DFT results

Within PBEsol ΔSCF on r2SCAN+rVV10 geometries, a C atom (in C10H9Co2O4; bonded to 3 H and C; one of 3 alike) of reacted dicobalt hexacarbonyl tert-butylacetylene (split into C10H9Co2O4 (on Ir), 2 × CO (on Ir) and H (on Ir)) on bare Ir(111) surface (coverage 0.63 per nm²) (remark: not checked against measurements; other products may be lower; a charge-transfer final state, so the main line may lie higher) is found to have a core-level C 1s binding-energy shift (relative to C bonded to 3 H and C in gaseous CCTBA, after adding the adsorbate-free surface's work function) of -1.28 eV.